First-principles data

| compound | symmetry | method | result |
|---|---|---|---|
| HgIn8 | I4/mmm | r2SCAN | abs. cross section per particle volume (small sphere in water, 400–700 nm) 4.3 μm²/μm³; abs. cross section per particle volume (small sphere in water, 700–1350 nm) 1.2 μm²/μm³ |
| La4V5Si4O22 | P-1 | r²SCAN+U | effective mass of holes at 9° to the b-axis 1.0 m_e; mh* (10° from a*) 3.7 m_e |